Q: What does DFT (PBEsol) give for Ag7AuAl6 (space group Amm2, #38)?
A: The formation energy is -0.13 eV per atom.